Relaxed structures from a DFT study of a regular C-C bond near the interface of SiO2 on the polar faces of 4H-SiC (model 4)

They can include metastable forms and reference structures, such as a clean host or a free molecule. Learned potentials proposed many of the starting structures, and made any amorphous part.

A reaction's end (C92H9O62Si118, charge +1), relaxed in r2SCAN:
281
Lattice="11.0972 0 0 -0.4268 11.089 0 -0.2095 -0.4619 25.8273" pbc="T T T"
C 8.884 4.119 0.644
C 10.213 9.212 0.555
C 1.644 0.392 0.711
C 9.738 1.121 0.719
C 6.712 1.915 0.688
C 0.761 3.328 0.712
C 7.175 9.961 0.68
C 4.179 10.664 0.742
C 3.768 2.573 0.83
C 5.921 4.713 0.811
C 2.946 5.532 0.78
C -0.043 6.277 0.763
C 8.046 7.029 0.79
C 5.07 7.734 0.826
C 2.182 8.559 0.765
Si 6.315 0.15 1.252
Si 0.351 1.606 1.342
Si 8.451 2.37 1.295
Si 10.593 4.567 1.339
Si 1.68 6.786 1.303
Si 9.769 7.518 1.307
Si 0.804 9.745 1.308
Si 8.919 10.457 1.253
Si 3.348 0.84 1.374
Si 2.478 3.815 1.354
Si 7.628 5.302 1.371
Si 4.645 6.004 1.361
Si 6.77 8.236 1.378
Si 5.445 3.054 1.515
Si 3.842 8.97 1.512
C 6.351 0.127 3.197
C 0.365 1.597 3.236
C 8.472 2.348 3.213
C 10.604 4.556 3.238
C 1.664 6.789 3.222
C 9.766 7.522 3.219
C 0.797 9.724 3.217
C 8.913 10.46 3.183
C 3.356 0.845 3.268
C 2.491 3.812 3.258
C 7.626 5.292 3.265
C 4.657 6.016 3.267
C 6.777 8.255 3.266
C 3.811 8.985 3.35
C 5.478 3.058 3.352
Si 9.751 1.103 3.837
Si -0.051 6.29 3.844
Si 10.185 9.238 3.845
Si 7.204 9.984 3.843
Si 1.643 0.361 3.864
Si 6.781 1.831 3.882
Si 3.76 2.572 3.909
Si 0.784 3.323 3.867
Si 8.905 4.06 3.87
Si 5.926 4.797 3.909
Si 2.933 5.541 3.862
Si 8.063 7.023 3.869
Si 5.087 7.741 3.911
Si 2.078 8.497 3.88
Si 4.231 10.726 3.892
C 9.753 1.102 5.744
C -0.055 6.282 5.745
C 10.185 9.241 5.745
C 7.203 9.983 5.748
C 1.647 0.364 5.759
C 6.78 1.836 5.778
C 3.776 2.577 5.789
C 0.788 3.319 5.759
C 8.908 4.054 5.765
C 5.927 4.798 5.789
C 2.932 5.541 5.757
C 8.058 7.018 5.763
C 5.076 7.753 5.79
C 2.074 8.5 5.768
C 4.225 10.725 5.78
Si 8.056 0.608 6.399
Si 5.07 1.353 6.414
Si 2.068 2.093 6.394
Si 10.184 2.822 6.394
Si 7.207 3.562 6.406
Si 4.212 4.306 6.391
Si 1.222 5.046 6.374
Si 9.336 5.782 6.381
Si 6.351 6.522 6.406
Si 3.359 7.264 6.391
Si 0.365 8.008 6.382
Si 8.479 8.748 6.379
Si 5.502 9.487 6.401
Si 2.51 10.228 6.388
Si 10.608 10.965 6.379
C -0.058 -0.118 8.28
C 8.053 0.609 8.303
C 5.069 1.351 8.322
C 2.073 2.102 8.291
C 10.187 2.821 8.31
C 7.209 3.562 8.31
C 4.216 4.302 8.282
C 1.224 5.044 8.271
C 9.331 5.779 8.281
C 6.339 6.522 8.296
C 3.359 7.261 8.288
C 0.366 8.008 8.283
C 8.476 8.747 8.281
C 5.5 9.488 8.307
C 2.512 10.229 8.286
Si 1.656 0.376 8.891
Si 9.752 1.093 8.932
Si 6.781 1.841 8.94
Si 3.782 2.587 8.909
Si 0.795 3.333 8.915
Si 8.916 4.059 8.93
Si 5.921 4.791 8.908
Si 2.935 5.526 8.883
Si -0.057 6.271 8.882
Si 8.046 7.015 8.89
Si 5.064 7.764 8.915
Si 2.082 8.501 8.891
Si 10.181 9.25 8.893
Si 7.209 9.978 8.932
Si 4.215 10.709 8.937
C 1.664 0.389 10.769
C 9.745 1.088 10.844
C 6.78 1.841 10.843
C 3.779 2.589 10.812
C 0.792 3.34 10.841
C 8.92 4.061 10.843
C 5.914 4.783 10.799
C 2.939 5.516 10.774
C -0.05 6.269 10.764
C 8.041 7.011 10.767
C 5.061 7.767 10.815
C 2.085 8.498 10.776
C 10.188 9.253 10.78
C 7.21 9.979 10.84
C 4.215 10.705 10.85
Si 1.662 6.762 11.349
Si 9.762 7.512 11.334
Si 3.368 0.87 11.44
Si 0.361 1.589 11.404
Si 2.506 3.807 11.413
Si 7.614 5.287 11.418
Si 4.643 6.033 11.387
Si 6.782 8.252 11.431
Si 0.811 9.753 11.364
Si 6.356 0.116 11.483
Si 8.485 2.34 11.49
Si 5.481 3.059 11.451
Si 10.615 4.588 11.487
Si 3.766 8.976 11.482
Si 8.913 10.44 11.513
C 1.7 6.708 13.196
C 9.765 7.5 13.156
C 0.855 9.802 13.212
C 0.337 1.569 13.264
C 7.576 5.27 13.306
C 4.648 6.042 13.261
C 6.799 8.242 13.324
C 6.359 0.113 13.386
C 3.418 1.008 13.359
C 8.475 2.346 13.419
C 5.339 2.998 13.37
C 2.679 3.632 13.414
C 10.643 4.608 13.497
C 3.749 8.967 13.468
C 8.922 10.396 13.548
C 3.841 2.516 13.804
Si 8.112 7.01 13.833
Si 1.681 0.409 13.886
Si 5.834 4.764 13.914
Si 2.998 5.608 13.872
Si 5.122 7.722 13.942
Si 1.912 8.442 13.948
Si 10.355 9.099 13.95
Si 9.763 1.074 14.014
Si 6.751 1.844 14.021
Si 0.711 3.218 13.956
Si 8.851 4.102 14.033
Si 0.01 6.481 13.959
Si 4.207 10.741 13.987
Si 7.143 9.929 14.075
H 2.416 3.903 14.462
H 3.843 2.513 14.898
C 0.395 8.014 15.167
O 8.442 6.967 15.444
O 1.506 0.458 15.531
O 5.638 4.891 15.537
O 2.826 5.489 15.496
O 10.046 1.171 15.644
O 6.936 1.91 15.645
O 0.819 3.008 15.596
O 5.384 7.491 15.552
O 4.254 10.677 15.627
O 8.605 4.337 15.655
O 6.759 9.847 15.697
Si 0.448 1.513 16.203
H 0.39 8.075 16.249
Si 8.463 5.734 16.506
Si 5.615 6.201 16.525
Si 5.449 10.204 16.633
Si 2.9 5.52 17.133
Si 6.727 1.841 17.249
O 7.047 6.005 17.305
O 9.794 5.728 17.401
O 1.439 6.103 17.523
O 4.305 6.284 17.482
O 6.269 0.345 17.589
O 5.504 2.841 17.567
O 0.56 1.463 17.781
O 4.853 9.184 17.761
O 3.199 4.105 17.851
O 8.02 2.043 18.212
Si -0.024 6.21 18.249
Si 4.456 3.422 18.646
O -0.357 7.766 18.568
O 10.484 10.382 19.138
Si 0.228 0.871 19.253
Si 4.575 9.611 19.321
O 3.941 -0.261 19.464
O 3.713 2.289 19.473
O 0.051 5.234 19.555
Si -0.025 8.954 19.621
O 5.381 4.312 19.657
O 1.578 9.012 19.749
O 10.108 1.782 19.826
Si 8.488 1.979 19.785
O 5.966 9.969 19.999
O 1.579 0.925 20.138
Si 3.199 0.967 20.201
O 2.24 6.471 20.223
O 4.018 8.359 20.19
O 7.91 3.39 20.382
Si 2.517 8.024 20.625
O 7.928 0.767 20.715
Si 6.426 3.896 20.848
Si 1.085 5.453 20.768
O 8.27 9.295 20.941
O 10.578 8.478 21.087
Si 7.063 10.344 21.084
O 1.819 4.155 21.405
O 5.792 2.6 21.571
O 8.563 6.755 21.715
O 3.644 1.086 21.763
Si 9.152 8.26 21.8
O 6.527 5.147 21.862
O 0.392 6.174 22.04
O 2.133 8.215 22.202
Si 4.574 2.165 22.52
O 6.546 10.074 22.599
Si 7.479 6.108 22.742
Si 2.452 4.375 22.905
O 3.797 3.517 22.956
Si 1.387 7.025 23.035
O 2.616 5.957 23.3
O 6.629 7.38 23.372
O 9.187 8.558 23.407
Si 6.244 8.948 23.732
O 5.212 1.541 23.881
O 8.227 5.175 23.881
O 4.637 9.035 23.95
O 7.657 2.548 24.047
O 2.969 -0.341 24.144
O 0.99 1.434 24.109
O 10.124 3.266 24.092
O 1.48 3.928 24.09
O -0.02 10.06 24.075
O 0.331 7.466 24.18
Si 10.374 8.68 24.515
Si 8.651 3.736 24.573
Si 1.47 0.006 24.679
Si 0.473 2.85 24.691
Si 6.275 2.276 24.86
Si 3.465 9.628 24.876
O 7.04 9.464 25.052
O 5.743 3.835 25.22
O 2.453 8.33 25.203
H 9.535 0.671 25.446
H 2.773 5.08 25.517
H -0.256 5.798 25.495
H 7.798 6.566 25.526
H 3.625 2.123 25.564
H 4.801 7.278 25.561

A reaction's end (C92H9O62Si118, charge +1), relaxed in r2SCAN:
281
Lattice="11.0972 0 0 -0.4268 11.089 0 -0.2095 -0.4619 25.8273" pbc="T T T"
C 8.887 4.12 0.643
C 10.217 9.213 0.555
C 1.647 0.393 0.709
C 9.741 1.123 0.718
C 6.716 1.917 0.69
C 0.764 3.329 0.711
C 7.178 9.964 0.679
C 4.182 10.666 0.741
C 3.771 2.575 0.829
C 5.924 4.716 0.809
C 2.949 5.535 0.777
C -0.04 6.279 0.762
C 8.05 7.032 0.789
C 5.074 7.737 0.824
C 2.184 8.561 0.766
Si 6.318 0.152 1.252
Si 0.354 1.608 1.342
Si 8.454 2.372 1.295
Si 10.596 4.569 1.338
Si 1.683 6.789 1.303
Si 9.773 7.521 1.307
Si 0.807 9.748 1.309
Si 8.923 10.459 1.252
Si 3.351 0.842 1.372
Si 2.481 3.818 1.352
Si 7.631 5.304 1.369
Si 4.648 6.007 1.358
Si 6.774 8.239 1.377
Si 5.448 3.057 1.514
Si 3.845 8.972 1.511
C 6.355 0.13 3.196
C 0.369 1.601 3.235
C 8.477 2.352 3.212
C 10.608 4.56 3.237
C 1.668 6.793 3.221
C 9.771 7.526 3.219
C 0.801 9.728 3.216
C 8.918 10.464 3.181
C 3.36 0.849 3.265
C 5.482 3.062 3.35
C 2.496 3.816 3.255
C 7.631 5.296 3.263
C 4.661 6.02 3.264
C 6.782 8.258 3.264
C 3.815 8.988 3.348
Si 9.757 1.107 3.836
Si -0.047 6.294 3.844
Si 10.19 9.242 3.845
Si 7.208 9.988 3.841
Si 1.648 0.365 3.863
Si 6.786 1.835 3.879
Si 3.764 2.576 3.906
Si 0.789 3.328 3.865
Si 8.91 4.064 3.869
Si 5.931 4.801 3.905
Si 2.938 5.545 3.861
Si 8.068 7.027 3.868
Si 5.091 7.745 3.909
Si 2.082 8.502 3.88
Si 4.234 10.729 3.889
C 9.76 1.107 5.743
C -0.05 6.287 5.745
C 10.191 9.247 5.745
C 7.208 9.988 5.746
C 1.653 0.37 5.758
C 6.787 1.841 5.773
C 3.782 2.582 5.785
C 0.793 3.325 5.757
C 8.913 4.06 5.763
C 5.933 4.804 5.785
C 2.936 5.547 5.754
C 8.063 7.024 5.762
C 5.081 7.758 5.787
C 2.079 8.507 5.768
C 4.229 10.728 5.776
Si 8.063 0.613 6.395
Si 5.078 1.355 6.405
Si 2.073 2.099 6.392
Si 10.19 2.828 6.392
Si 7.212 3.567 6.401
Si 4.217 4.313 6.385
Si 1.227 5.051 6.373
Si 9.341 5.788 6.381
Si 6.356 6.529 6.403
Si 3.364 7.271 6.389
Si 0.371 8.013 6.382
Si 8.485 8.754 6.378
Si 5.507 9.492 6.398
Si 2.514 10.234 6.39
Si 10.614 10.971 6.379
C -0.051 -0.11 8.282
C 8.062 0.615 8.299
C 5.082 1.352 8.305
C 2.08 2.11 8.288
C 10.193 2.827 8.308
C 7.214 3.569 8.305
C 4.223 4.31 8.272
C 1.229 5.051 8.27
C 9.337 5.786 8.281
C 6.345 6.531 8.293
C 3.364 7.271 8.285
C 0.371 8.014 8.285
C 8.483 8.755 8.28
C 5.505 9.494 8.303
C 2.515 10.237 8.291
Si 1.66 0.388 8.896
Si 9.759 1.1 8.931
Si 6.789 1.846 8.93
Si 3.799 2.588 8.888
Si 0.801 3.34 8.915
Si 8.921 4.066 8.925
Si 5.924 4.801 8.9
Si 2.942 5.535 8.88
Si -0.051 6.278 8.884
Si 8.051 7.024 8.888
Si 5.068 7.771 8.913
Si 2.087 8.507 8.897
Si 10.188 9.258 8.893
Si 7.213 9.985 8.927
Si 4.221 10.717 8.933
C 1.666 0.407 10.782
C 9.751 1.096 10.848
C 6.793 1.846 10.833
C 3.81 2.583 10.767
C 0.798 3.348 10.844
C 8.923 4.069 10.842
C 5.919 4.797 10.79
C 2.946 5.519 10.761
C -0.046 6.278 10.77
C 8.046 7.024 10.764
C 5.064 7.775 10.813
C 2.085 8.504 10.786
C 10.195 9.264 10.781
C 7.212 9.987 10.835
C 4.219 10.713 10.847
Si 9.768 7.524 11.335
Si 3.381 0.89 11.433
Si 0.36 1.612 11.412
Si 5.498 3.068 11.428
Si 2.542 3.789 11.395
Si 7.615 5.302 11.407
Si 4.639 6.041 11.389
Si 1.673 6.757 11.364
Si 6.782 8.261 11.428
Si 0.818 9.769 11.374
Si 6.359 0.125 11.477
Si 8.49 2.347 11.485
Si 10.618 4.595 11.476
Si 3.769 8.985 11.482
Si 8.913 10.445 11.504
C 1.706 6.698 13.216
C 9.768 7.526 13.158
C 0.861 9.839 13.229
C 0.31 1.602 13.29
C 5.386 3.02 13.35
C 2.863 3.708 13.297
C 7.562 5.302 13.293
C 4.639 6.065 13.264
C 6.792 8.254 13.323
C 6.357 0.127 13.382
C 3.43 1.056 13.356
C 8.476 2.356 13.428
C 10.577 4.662 13.503
C 3.748 8.987 13.466
C 8.909 10.393 13.53
C 3.903 2.587 13.779
Si 8.111 7.034 13.832
Si 1.696 0.462 13.898
Si 5.831 4.795 13.898
Si 3.001 5.53 13.891
Si 5.112 7.731 13.939
Si 1.918 8.449 13.947
Si 9.73 1.045 14.02
Si 6.753 1.854 14.021
H 2.065 3.474 14.039
Si 8.786 4.13 14.032
Si 0.011 6.518 13.97
Si 10.358 9.122 13.951
Si 4.202 10.764 13.983
Si 0.392 3.225 14.087
Si 7.13 9.936 14.069
H 3.875 2.608 14.873
C 0.392 8.04 15.173
O 8.437 6.976 15.444
O 1.524 0.534 15.545
O 5.64 4.902 15.524
O 2.794 5.396 15.505
O 6.929 1.917 15.648
O 5.368 7.505 15.553
O 4.249 10.694 15.624
O 10.013 1.069 15.658
O 0.607 3.029 15.685
O 8.565 4.348 15.655
O 6.752 9.859 15.692
Si 0.388 1.472 16.245
H 0.395 8.098 16.256
Si 8.437 5.747 16.511
Si 5.591 6.207 16.516
Si 5.441 10.213 16.629
Si 2.875 5.484 17.127
Si 6.721 1.847 17.253
O 7.022 6.024 17.305
O 9.769 5.72 17.405
O 1.415 6.081 17.517
O 4.274 6.269 17.463
O 6.26 0.35 17.591
O 5.503 2.851 17.576
O 0.524 1.42 17.813
O 4.844 9.186 17.751
O 3.177 4.092 17.888
O 8.02 2.041 18.214
Si -0.042 6.193 18.251
O -0.373 7.75 18.575
Si 4.447 3.414 18.661
O 10.464 10.362 19.174
Si 0.21 0.847 19.295
Si 4.57 9.593 19.317
O 3.935 -0.283 19.477
O 3.721 2.263 19.48
O 0.035 5.217 19.558
Si -0.035 8.931 19.633
O 5.366 4.306 19.675
O 1.569 8.995 19.742
Si 8.475 1.972 19.793
O 10.095 1.768 19.859
O 5.966 9.938 19.993
O 1.575 0.909 20.157
Si 3.198 0.948 20.213
O 2.227 6.454 20.215
O 4.012 8.333 20.172
O 7.899 3.383 20.388
Si 2.512 8.005 20.613
O 7.903 0.756 20.709
Si 1.075 5.435 20.766
Si 6.416 3.889 20.859
O 8.275 9.293 20.948
O 10.577 8.455 21.101
Si 7.055 10.33 21.08
O 1.816 4.141 21.404
O 5.788 2.59 21.582
O 8.552 6.75 21.719
O 3.645 1.07 21.773
Si 9.147 8.252 21.809
O 6.519 5.14 21.874
O 0.389 6.156 22.042
O 2.133 8.202 22.191
Si 4.571 2.153 22.529
O 6.538 10.065 22.596
Si 7.473 6.102 22.749
Si 2.449 4.367 22.904
O 3.789 3.503 22.962
Si 1.387 7.015 23.028
O 2.619 5.95 23.293
O 6.625 7.374 23.38
O 9.184 8.551 23.414
Si 6.24 8.944 23.735
O 5.212 1.534 23.89
O 8.228 5.172 23.884
O 4.633 9.031 23.949
O 7.657 2.545 24.047
O 2.968 -0.342 24.142
O 0.992 1.434 24.108
O 10.123 3.26 24.09
O 1.473 3.932 24.09
O -0.021 10.06 24.073
O 0.334 7.465 24.175
Si 10.377 8.678 24.516
Si 8.652 3.732 24.575
Si 1.47 0.006 24.678
Si 0.472 2.849 24.691
Si 6.277 2.274 24.862
Si 3.464 9.629 24.876
O 7.036 9.469 25.05
O 5.746 3.835 25.218
O 2.453 8.331 25.204
H 9.539 0.673 25.445
H 2.776 5.083 25.514
H -0.253 5.8 25.494
H 7.804 6.57 25.525
H 3.628 2.126 25.562
H 4.804 7.281 25.559

A reaction's end (C92H9O62Si118, charge +1), relaxed in HSE06:
281
Lattice="11.0972 0 0 -0.4268 11.089 0 -0.2095 -0.4619 25.8273" pbc="T T T"
C 10.213 9.213 0.566
C 1.643 0.393 0.731
C 9.736 1.124 0.734
C 6.707 1.918 0.702
C 0.759 3.33 0.728
C 8.881 4.124 0.658
C 7.174 9.96 0.681
C 3.767 2.574 0.849
C 5.92 4.713 0.82
C 2.943 5.534 0.797
C -0.043 6.283 0.78
C 8.045 7.03 0.807
C 5.068 7.736 0.845
C 2.184 8.564 0.777
C 4.178 10.665 0.764
Si 6.316 0.15 1.265
Si 8.448 2.374 1.306
Si 1.68 6.792 1.321
Si 9.768 7.522 1.323
Si 0.803 9.746 1.323
Si 8.917 10.457 1.263
Si 3.347 0.841 1.392
Si 0.348 1.609 1.358
Si 2.476 3.817 1.37
Si 10.591 4.571 1.353
Si 7.624 5.304 1.387
Si 4.644 6.004 1.376
Si 6.77 8.239 1.394
Si 5.444 3.056 1.532
Si 3.841 8.971 1.533
C 6.353 0.128 3.205
C 0.364 1.6 3.247
C 8.47 2.35 3.222
C 10.602 4.559 3.248
C 1.663 6.793 3.235
C 9.764 7.526 3.231
C 0.796 9.726 3.228
C 8.912 10.461 3.189
C 3.356 0.847 3.282
C 2.49 3.813 3.27
C 7.624 5.294 3.277
C 4.657 6.017 3.278
C 6.777 8.257 3.278
C 5.478 3.06 3.366
C 3.811 8.987 3.367
Si 9.75 1.104 3.842
Si 1.642 0.363 3.872
Si 6.782 1.832 3.891
Si 3.759 2.574 3.918
Si 0.782 3.326 3.874
Si 8.903 4.062 3.877
Si 5.926 4.798 3.918
Si 2.933 5.543 3.87
Si -0.053 6.293 3.851
Si 8.062 7.025 3.878
Si 5.088 7.742 3.92
Si 2.076 8.501 3.89
Si 10.184 9.241 3.854
Si 7.205 9.986 3.851
Si 4.232 10.728 3.901
C 9.753 1.102 5.747
C -0.058 6.286 5.747
C 1.648 0.368 5.764
C 6.781 1.835 5.784
C 3.776 2.579 5.795
C 0.785 3.322 5.762
C 8.905 4.056 5.767
C 5.926 4.799 5.795
C 2.931 5.545 5.76
C 8.056 7.019 5.77
C 5.078 7.753 5.795
C 2.073 8.505 5.773
C 10.185 9.245 5.751
C 7.204 9.984 5.754
C 4.228 10.726 5.787
Si 8.059 0.607 6.402
Si 5.071 1.355 6.417
Si 2.066 2.097 6.396
Si 10.179 2.824 6.392
Si 7.205 3.563 6.408
Si 4.209 4.309 6.393
Si 1.218 5.05 6.371
Si 9.335 5.783 6.382
Si 6.35 6.521 6.411
Si 3.359 7.27 6.389
Si 0.365 8.011 6.383
Si 8.481 8.749 6.383
Si 5.505 9.486 6.403
Si 2.511 10.232 6.39
Si 10.611 10.969 6.383
C -0.051 -0.112 8.284
C 8.06 0.605 8.304
C 5.071 1.352 8.322
C 2.07 2.11 8.288
C 10.177 2.821 8.298
C 7.205 3.56 8.31
C 4.211 4.307 8.279
C 1.218 5.051 8.258
C 9.328 5.779 8.277
C 6.337 6.517 8.301
C 3.359 7.272 8.278
C 0.366 8.013 8.28
C 8.481 8.744 8.282
C 5.507 9.483 8.307
C 2.516 10.237 8.285
Si 1.664 0.388 8.891
Si 9.759 1.097 8.932
Si 6.787 1.835 8.93
Si 3.778 2.592 8.903
Si 0.78 3.341 8.901
Si 8.912 4.06 8.924
Si 5.913 4.786 8.908
Si 2.927 5.54 8.868
Si -0.06 6.275 8.875
Si 8.045 7.011 8.886
Si 5.062 7.759 8.913
Si 2.083 8.509 8.883
Si 10.187 9.255 8.891
Si 7.217 9.973 8.927
Si 4.224 10.707 8.926
C 2.923 5.536 10.734
C 1.683 0.407 10.778
C 9.761 1.091 10.847
C 6.795 1.825 10.834
C 3.774 2.597 10.803
C 0.767 3.355 10.795
C 8.909 4.064 10.835
C 5.9 4.768 10.807
C -0.06 6.28 10.752
C 8.036 7.005 10.76
C 5.059 7.753 10.814
C 2.084 8.515 10.765
C 10.199 9.264 10.775
C 7.226 9.966 10.834
C 4.236 10.694 10.84
Si 1.652 6.778 11.334
Si 9.757 7.522 11.319
Si 3.407 0.873 11.405
Si 0.38 1.624 11.405
Si 5.483 3.027 11.415
Si 2.471 3.837 11.397
Si 7.599 5.282 11.413
Si 4.612 6.014 11.387
Si 6.78 8.24 11.42
Si 0.821 9.773 11.364
Si 6.38 0.096 11.465
Si 8.5 2.342 11.475
Si 10.601 4.601 11.482
Si 3.766 8.964 11.466
Si 8.928 10.444 11.507
C 9.734 7.54 13.136
C 1.652 6.8 13.172
C 0.867 9.865 13.215
C 3.533 0.977 13.345
C 0.394 1.649 13.268
C 2.334 3.949 13.271
C 7.526 5.26 13.3
C 4.574 5.986 13.262
C 6.783 8.221 13.313
C 6.405 0.074 13.377
C 8.519 2.352 13.406
C 5.381 2.903 13.356
C 3.745 8.929 13.446
C 10.559 4.667 13.488
C 8.943 10.413 13.536
H 3.05 3.288 13.76
Si 8.098 7.001 13.817
Si 1.71 0.465 13.898
C 4.274 2.117 13.905
Si 5.797 4.749 13.924
Si 2.851 5.601 13.874
Si -0.026 6.525 13.925
Si 5.105 7.663 13.92
Si 1.883 8.474 13.935
Si 10.357 9.129 13.929
Si 9.833 1.091 13.995
Si 6.873 1.764 14.033
Si 0.721 3.373 13.967
Si 8.829 4.131 14.02
Si 4.291 10.627 13.987
Si 7.182 9.891 14.064
H 4.107 2.271 14.977
C 0.371 8.046 15.147
O 8.446 6.954 15.421
O 1.585 0.56 15.533
O 5.611 4.857 15.54
O 2.797 5.517 15.5
O 5.379 7.463 15.531
O 10.1 1.173 15.623
O 6.98 1.876 15.647
O 0.807 3.087 15.602
O 8.579 4.336 15.645
O 4.3 10.607 15.617
O 6.798 9.811 15.686
Si 0.481 1.589 16.187
H 0.345 8.105 16.228
Si 8.453 5.733 16.492
Si 5.592 6.181 16.514
Si 5.496 10.151 16.636
Si 2.886 5.501 17.114
Si 6.751 1.807 17.254
O 7.032 6.003 17.277
O 9.777 5.73 17.396
O 5.511 2.788 17.542
O 1.43 6.07 17.545
O 4.291 6.273 17.474
O 6.308 0.305 17.57
O 0.566 1.492 17.768
O 3.226 4.086 17.823
O 4.888 9.16 17.776
O 8.023 2.019 18.229
Si -0.037 6.204 18.244
O -0.354 7.766 18.546
Si 4.475 3.402 18.619
O 10.508 10.385 19.106
Si 0.244 0.875 19.228
Si 4.577 9.599 19.329
O 3.944 -0.272 19.452
O 3.734 2.28 19.459
O 5.419 4.284 19.618
O 0.018 5.25 19.565
Si -0.025 8.952 19.6
O 1.575 8.998 19.744
O 10.117 1.761 19.823
Si 8.501 1.962 19.799
O 5.95 9.977 20.027
O 1.595 0.927 20.114
Si 3.212 0.964 20.188
O 2.224 6.461 20.236
O 4.009 8.348 20.188
O 7.926 3.373 20.387
Si 2.508 8.012 20.623
O 7.936 0.757 20.733
Si 6.442 3.894 20.833
Si 1.055 5.458 20.773
O 8.253 9.287 20.953
O 10.562 8.488 21.061
Si 7.056 10.34 21.105
O 1.772 4.156 21.414
O 5.796 2.617 21.573
O 3.66 1.091 21.747
O 8.568 6.759 21.73
O 6.541 5.156 21.833
Si 9.153 8.264 21.802
O 0.369 6.188 22.041
O 2.128 8.207 22.199
Si 4.574 2.18 22.511
O 6.542 10.068 22.619
Si 7.476 6.108 22.74
O 3.78 3.527 22.924
Si 2.428 4.37 22.901
Si 1.375 7.024 23.03
O 2.591 5.949 23.297
O 6.624 7.377 23.372
O 9.204 8.565 23.405
Si 6.238 8.94 23.747
O 5.203 1.575 23.883
O 8.209 5.17 23.884
O 4.634 9.034 23.976
O 0.971 1.427 24.134
O 7.654 2.55 24.072
O 10.12 3.277 24.111
O 1.486 3.909 24.101
O -0.015 10.059 24.096
O 2.967 -0.341 24.17
O 0.337 7.47 24.188
Si 10.379 8.68 24.524
Si 8.646 3.74 24.588
Si 1.469 0.007 24.702
Si 0.466 2.848 24.708
Si 6.268 2.286 24.875
Si 3.462 9.627 24.901
O 7.032 9.44 25.07
O 5.743 3.84 25.248
O 2.452 8.335 25.236
H 9.537 0.675 25.462
H 2.766 5.08 25.534
H -0.253 5.811 25.513
H 7.797 6.561 25.543
H 3.627 2.122 25.584
H 4.797 7.285 25.581
